First-principles data

compound & symmetry & functional & remark & result \\
\hline
CsAg3S2 & C2/m & HSE06 + spin-orbit coupling & - & undoped carriers of each sign (900 K) 2.3e+16 per cm³ \\
4H-Ge & P63/mmc & HSE06 + spin-orbit coupling & - & undoped carriers of each sign (300 K) 1e+14 per cm³; undoped carriers of each sign (600 K) 7.1e+16 per cm³; undoped carriers of each sign (900 K) 1e+18 per cm³ \\
Ge2SiS6 & Ibam & r²SCAN + spin-orbit coupling & - & undoped carriers of each sign (900 K) 1e+15 per cm³ \\
HfTi2Ni4As4 & Pm & r²SCAN + spin-orbit coupling & The undoped crystal's own electrons and holes change the coefficient by 10 μV/K or more up to 10²⁰ per cm³ at 300 K, up to 10²¹ at 600 K and up to 10²¹ at 900 K, and the second set's often at heavier doping and lower temperature too. Those values, of which some even have their sign reversed, hang on the overlap, and on giving electrons and holes the same relaxation time. r2SCAN can close a real gap. HSE06 gives these bands no gap & undoped carriers of each sign (300 K) 3.3e+20 per cm³; undoped carriers of each sign (600 K) 5.8e+20 per cm³; undoped carriers of each sign (900 K) 9.2e+20 per cm³ \\
BaAu2P4 & Fddd & HSE06 + spin-orbit coupling & - & undoped carriers of each sign (600 K) 7.3e+16 per cm³; undoped carriers of each sign (900 K) 1.6e+18 per cm³ \\
Cu2HgGeSe2S2 & C2 & HSE06 + spin-orbit coupling & - & undoped carriers of each sign (600 K) 9.5e+15 per cm³; undoped carriers of each sign (900 K) 2.4e+17 per cm³ \\
Ca4SnS5 & I4 & r²SCAN + spin-orbit coupling & - & undoped carriers of each sign (900 K) 5.4e+15 per cm³ \\
Hg2CdSe3 & Cc & r²SCAN + spin-orbit coupling & The undoped crystal's own electrons and holes change the coefficient by 10 μV/K or more up to 10¹⁹ per cm³ at 300 K, up to 10²⁰ at 600 K and up to 10²⁰ at 900 K, and the second set's often at heavier doping and lower temperature too. Those values, of which some even have their sign reversed, hang on the gap, and on giving electrons and holes the same relaxation time. r2SCAN can close a real gap & undoped carriers of each sign (300 K) 1.1e+18 per cm³; undoped carriers of each sign (600 K) 4.1e+18 per cm³; undoped carriers of each sign (900 K) 9.7e+18 per cm³ \\